{"formula": "amorphous In-Ga oxide (In:Ga = 3:1)", "case": "O atom (bonded to 2 In and 1 Ga; 1.62 Å from the defect) at interstitial H (charge -1; as a hydroxyl; nearest metals In at 2.4 Å, In at 2.5 Å, In at 2.6 Å, Ga at 2.9 Å and In at 2.9 Å)", "xc": "HSE06 on r²SCAN geometries", "remark": "such values missed their lab check; a learned potential made the glass; it may ionize in a larger cell; metals trap two of the electrons, and in HSE06 such forms are almost never as stable as charge +1", "quadrupole coupling C_Q of ¹⁷O [MHz]": 4.16}
{"formula": "low-density amorphous InGaZnO4 (5.24 g/cm³)", "case": "O atom (bonded to 2 Ga and 1 Zn; 2.99 Å from the defect) at an O vacancy (charge 0; the missing O was bonded to 2 In and 2 Zn; nearest metals In at 1.7 Å, Zn at 1.9 Å, In at 2.1 Å, Zn at 2.1 Å and Ga at 3.4 Å)", "xc": "HSE06 on r²SCAN geometries", "remark": "such values missed their lab check; a learned potential made the glass", "quadrupole coupling C_Q of ¹⁷O [MHz]": 4.10}